Simulation summary

4H-SiC (P6_3mc, #186), molybdenum replacing carbon, 4H, C(h) site, q = +2, Mo off-site in an interstitial-vacancy-like geometry | PBEsol (partly with r²SCAN force constants) + T-matrix (remark: not checked against measurements; the defect's scattering is probably a little low; a charged defect's resonance can depend on the cell's size; from a small supercell, whose images affect the defect strongly) | lowest resonant phonon-scattering frequency (sharp or broad, from the scattering phase shifts): 3.1 THz
zincblende GaAs (F-43m, #216), lanthanum replacing gallium, uncharged defect, lanthanum relaxed away from the ideal site | r²SCAN + T-matrix (remark: not checked against measurements; rough, as an atom is too loosely held to be harmonic) | lowest resonant phonon-scattering frequency (sharp or broad, from the scattering phase shifts): 0.96 THz